First-principles data

1. GeGa$_{2}$Sb$_{2}$Te$_{7}$ (space group #156), substitutional Sn on the Ga site (site 1 of 2), 1/8 substitution: rVV10 density of states within about 0.4 eV of the Fermi energy 0.447 states/eV per atom
2. SnGe2 (space group P-3m1), neutral Sn-on-Ge antisite (next to 4 Ge), 24-atom cell: PBEsol density of states within about 0.4 eV of the Fermi energy 0.076 states/eV per atom
3. anatase HfO$_{2}$ (space group #141), (0 0 1) slab, thickness t = 13.1 Å: PBEsol calculated band gap 3.51 eV [measured: bulk HfO2 (monoclinic, P21/c): band gap 6.0 eV (approximate)]
4. Si2CGe (space group P3m1), (11-20) surface, 5.2 Å film: PET-MAD-S 1.6 (machine-learned potential) surface formation energy 0.71 J/m^2
5. SrNi$_{2}$Ge$_{2}$ (space group #139), (1 0 0) slab, thickness t = 8.4 Å: PBEsol (remark: doubtful: it includes the strain energy of another functional's geometry) surface formation energy 1.16 J/m^2
6. Ta2HfSi6 (space group C222), (001) surface, 6.6 Å film: PBE (remark: doubtful: it includes the strain energy of another functional's geometry) surface formation energy 2.40 J/m^2
7. Cr$_{2}$SbTe (space group #187), (11$\bar{2}$0) slab, thickness t = 4.0 Å: LDA density of states within about 0.2 eV of the Fermi energy 0.674 states/eV per atom, spin polarization near E$_{F}$ 9.06 %, maximum local spin moment 3.000 μB
8. LuFeNiB2C (space group I-4m2): PBE (remark: doubtful) density of states within about 0.4 eV of the Fermi energy 0.585 states/eV per atom, spin polarization near E$_{F}$ -50.34 %